DFT-r2SCAN predicts that SrIr3Zn2 in P6/mmm has a calculated E<sub>g</sub> of 0.00 eV.